DFT results

| Formula | Symmetry | Theory | Computed E_gap [eV] |
|---|---|---|---|
| Rb2Tl2S3 | No. 12 | r²SCAN+rVV10 | 0.69 |
| BaTa6O16 | No. 38 | GW (G0W0 from r²SCAN) | 3.99 |
| C8H10N6O5 | No. 4 | r²SCAN+rVV10 | 2.59 |
| Cs2(O2)F6 | P1 | DFT-HSE06 | 2.85 |
| K3Sr2IrO6 | No. 12 | DFT-HSE06 | 1.71 |
| GdNiBr | No. 164 | DFT-HSE06 | 0.00 |
| AcAlIrO6 | No. 149 | DFT-HSE06 | 1.92 |
| RbAcCoO4 | No. 11 | DFT-HSE06 | 3.15 |